Computed values

PBE+D3(BJ) gives the Cd5S3Se2(11-20) surface (R3m) (4.3 Å thin film) (remark: doubtful: it includes the strain energy of another functional's geometry) an E_surf of 0.48 J/m2.